Computed values

Formula	Space group	Case	Functional	Remark	Result
Al1 C2 In1 Zr4	P-6m2	at the lattice parameters of MgZr$_4$InC$_2$	LDA	-	electronic DOS in a window of about ±0.2 eV centered on the Fermi energy 0.311 states/eV per atom
manganese metastannate	R-3	at the lattice parameters of MgSnO$_3$	PBEsol+SOC	-	electronic DOS in a window of about ±0.2 eV centered on the Fermi energy 0.297 states/eV per atom; largest single-site spin moment (m$_{max}$) 4.428 μB; maximum absolute local orbital moment 0.001 μB
Ge3 S2 Se4	P-3m1	-	optB88-vdW	-	electronic DOS in a window of about ±0.2 eV centered on the Fermi energy 0.163 states/eV per atom
Hg2Cu3S5	R3m	-	HSE06	-	electronic DOS in a window of about ±0.2 eV centered on the Fermi energy 0.519 states/eV per atom
Si1 Sr1 Zn1	P6$_3$/mmc	-	PBEsol+SOC	-	electronic DOS in a window of about ±0.2 eV centered on the Fermi energy 0.245 states/eV per atom
C1 Cu1 Ti2	P6$_3$/mmc	-	r2SCAN	-	electronic DOS in a window of about ±0.2 eV centered on the Fermi energy 0.902 states/eV per atom
Ti2Mo2Ru	I4/mmm	-	r2SCAN	-	electronic DOS in a window of about ±0.2 eV centered on the Fermi energy 0.474 states/eV per atom; direction-averaged Drude plasma frequency 5.288 eV; Drude plasma frequency for light polarized in the basal plane 6.010 eV; product of resistivity and electron mean free path, averaged over directions 10.94 10⁻¹⁶ Ω m²; ρ$_{0λ}$ within the basal plane 8.502 10⁻¹⁶ Ω m²
Al1 Bi1 In1 P1	Pmc2$_1$	-	PBEsol	-	electronic DOS in a window of about ±0.2 eV centered on the Fermi energy 0.035 states/eV per atom; Hill shear modulus 22.55 GPa; modulus of elasticity (Hill average) 59.33 GPa; Voigt-Reuss-Hill Poisson ratio ν$_{VRH}$ 0.316; longitudinal wave velocity of the polycrystalline aggregate 3.844 km s⁻¹; shear sound speed (polycrystalline) 1.996 km s⁻¹
Ge1 Pb5 Sn2	Pm	-	PBEsol+SOC	-	electronic DOS in a window of about ±0.2 eV centered on the Fermi energy 0.168 states/eV per atom
HfScCu	P4/nmm	on the lattice of HfTiCu	r2SCAN	doubtful: two programs disagree under PBEsol	electronic DOS in a window of about ±0.2 eV centered on the Fermi energy 0.618 states/eV per atom; largest single-site spin moment (m$_{max}$) 0.434 μB; direction-averaged Drude plasma frequency 3.454 eV; Drude plasma frequency for light polarized in the basal plane 3.829 eV; c-axis Drude plasma frequency 2.546 eV; product of resistivity and electron mean free path, averaged over directions 17.55 10⁻¹⁶ Ω m²
Ga1 Mn1	Pm-3m	-	HSE06	-	electronic DOS in a window of about ±0.2 eV centered on the Fermi energy 0.375 states/eV per atom; spin polarization near the Fermi level -15.77 %; largest single-site spin moment (m$_{max}$) 4.266 μB
Nb1 Ni5	Cmmm	-	HSE06	-	electronic DOS in a window of about ±0.2 eV centered on the Fermi energy 0.464 states/eV per atom
SrCu4P2	R-3m	-	PBEsol	-	electronic DOS in a window of about ±0.2 eV centered on the Fermi energy 0.243 states/eV per atom
N2 Ru1 Ti1 W2	Imm2	-	r2SCAN+SOC	-	electronic DOS in a window of about ±0.2 eV centered on the Fermi energy 0.384 states/eV per atom
Ag2 Cd1 La1	R-3m	-	TPSS	-	electronic DOS in a window of about ±0.2 eV centered on the Fermi energy 0.807 states/eV per atom; average v$_F$ 4.359 10⁵ m/s
Bi1 Cu3 Mg2	R-3m	-	r2SCAN+D3(BJ)-ATM	-	electronic DOS in a window of about ±0.2 eV centered on the Fermi energy 0.340 states/eV per atom